{"formula": "TiO2", "sg": "P42/nmc, tetragonal", "case": "at 6 GPa", "xc": "GFN1-xTB (tight binding)", "ΔH relative to the CaF₂-type structure [meV atom⁻¹]": -274.6}